Simulation summary

At the r2SCAN+rVV10 level, H2O adsorbed on a full inhibitor layer of hexafluoroacetylacetone (enol) (bound by Hhfac → C5HO2F6* + ½ H2; 2.7 per nm²) on pristine Cu(111) (supercell area of 1.48 nm²) (remark: includes a rearrangement of the surface) shows a shortest distance from the molecule's O to the surface's Cu of 2.02 Å, a shortest distance from the molecule's H to the surface's O of 1.71 Å and a net Bader charge of the adsorbed molecule of 0.06 e.